Computed values

1. orthorhombic Te2Se (P2_12_12, no. 18), temperature: 300, bands: hse06, carriers: holes, doping: 19: strained cells' levels (r2SCAN, without spin-orbit coupling) valence-band deformation potential 1.6 eV
2. orthorhombic Be2HgTe3 (Fdd2, no. 43), temperature: 900, bands: hse06, carriers: holes, doping: 19: strained cells' levels (r2SCAN, without spin-orbit coupling) valence-band deformation potential 2.0 eV
3. tetragonal Hg2GeTe4 (I-4, no. 82), temperature: 600, bands: hse06, carriers: holes, doping: 19: strained cells' levels (r2SCAN, without spin-orbit coupling) valence-band deformation potential 2.9 eV
4. monoclinic Sn4GaTlRb2 (Cc, no. 9), temperature: 600, bands: hse06, carriers: holes, doping: 19: strained cells' levels (r2SCAN, without spin-orbit coupling) valence-band deformation potential 1.7 eV
5. Ba2ZnN2 (I4/mmm), temperature: 600, bands: hse06, carriers: holes, doping: 19: strained cells' levels (r2SCAN, without spin-orbit coupling) valence-band deformation potential 1.5 eV
6. cinnabar HgTe (P3121), temperature: 300, bands: hse06, carriers: holes, doping: 19: strained cells' levels (r2SCAN, without spin-orbit coupling) valence-band deformation potential 2.0 eV
7. YAuTe2 (P3m1), temperature: 900, bands: hse06, carriers: holes, doping: 19: strained cells' levels (r2SCAN, without spin-orbit coupling) valence-band deformation potential 2.3 eV
8. hexagonal CdBr (P6_3/mmc, no. 194), temperature: 600, bands: hse06, carriers: holes, doping: 19: strained cells' levels (r2SCAN, without spin-orbit coupling) valence-band deformation potential 1.2 eV
9. cuprite (Cu2O), temperature: 600, bands: hse06, carriers: holes, doping: 21: strained cells' levels (r2SCAN, without spin-orbit coupling) valence-band deformation potential 3.6 eV
10. rhombohedral BiNaTeSe (R3m, no. 160), temperature: 900, bands: hse06, carriers: holes, doping: 19: strained cells' levels (r2SCAN, without spin-orbit coupling) valence-band deformation potential 1.5 eV
11. monoclinic AuAgSb2Te2 (Cc, no. 9), temperature: 600, bands: hse06, carriers: holes, doping: 19: strained cells' levels (r2SCAN, without spin-orbit coupling) valence-band deformation potential 2.6 eV
12. InGe2SbTe6 (R3), temperature: 600, bands: hse06, carriers: holes, doping: 19: strained cells' levels (r2SCAN, without spin-orbit coupling) valence-band deformation potential 2.1 eV
13. monoclinic In3SbTe3 (Cm, no. 8), temperature: 600, bands: hse06, carriers: holes, doping: 19: strained cells' levels (r2SCAN, without spin-orbit coupling) valence-band deformation potential 2.0 eV
14. rhombohedral In13Cs3As10 (R3m, no. 160), temperature: 600, bands: hse06, carriers: holes, doping: 19: strained cells' levels (r2SCAN, without spin-orbit coupling) valence-band deformation potential 0.8 eV
15. orthorhombic TcCuO4 (Cmcm, no. 63), temperature: 600, bands: hse06, carriers: holes, doping: 19: strained cells' levels (r2SCAN, without spin-orbit coupling) valence-band deformation potential 0.9 eV
16. MgCdSb4 (F222), temperature: 300, bands: hse06, carriers: holes, doping: 19: strained cells' levels (r2SCAN, without spin-orbit coupling) valence-band deformation potential 1.2 eV
17. monoclinic Zn2HgSb3 (P2_1/c, no. 14): strained cells' levels (r2SCAN, without spin-orbit coupling) valence-band deformation potential 1.9 eV
18. rhombohedral SnGeTe2 (R3m, no. 160): strained cells' levels (r2SCAN, without spin-orbit coupling) valence-band deformation potential 2.9 eV
19. rhombohedral LaTlSe2 (R-3m, no. 166), temperature: 600, bands: hse06, carriers: holes, doping: 19: strained cells' levels (r2SCAN, without spin-orbit coupling) valence-band deformation potential 2.1 eV
20. rhombohedral SnPd3Cs2Se6 (R-3m, no. 166), temperature: 300, bands: hse06, carriers: holes, doping: 19: strained cells' levels (r2SCAN, without spin-orbit coupling) valence-band deformation potential 0.6 eV
21. tetragonal Pt3SeS2 (P4_2/mmc, no. 131), temperature: 900, bands: hse06, carriers: holes, doping: 19: strained cells' levels (r2SCAN, without spin-orbit coupling) valence-band deformation potential 1.8 eV
22. Sn2As3P (Pbam): strained cells' levels (r2SCAN, without spin-orbit coupling) valence-band deformation potential 1.9 eV
23. monoclinic ZnCu2SiTe3S (Cm, no. 8): strained cells' levels (r2SCAN, without spin-orbit coupling) valence-band deformation potential 2.1 eV
24. tetragonal BaLi2SiSe4 (I-42m, no. 121), temperature: 300, bands: hse06, carriers: holes, doping: 19: strained cells' levels (r2SCAN, without spin-orbit coupling) valence-band deformation potential 1.3 eV